crystal & system & theory & remark & initial-state O 1s binding-energy shift (relative to its element's mean in the defect-free film) [eV] & initial-state O 1s binding-energy shift (relative to the same atom without the defect) [eV] \\
\hline
amorphous InGaZnO4 (cooled at 3 K/ps) & O atom (bonded to 1 In, 1 Ga and 2 Zn; 3.73 Å from the defect) at interstitial H (charge -1; as a hydroxyl; nearest metals Zn at 2.3 Å, Zn at 2.5 Å, In at 2.6 Å, In at 2.6 Å and Ga at 3.0 Å) & r2SCAN meta-GGA & not checked against measurements; a learned potential made the glass; it may ionize in a larger cell; metals trap two of the electrons, and in HSE06 such forms are almost never as stable as charge +1; without the cell's charged background, about 0.2 eV higher per unit of positive charge; with the core hole its sign may differ & -0.11 & -0.34 \\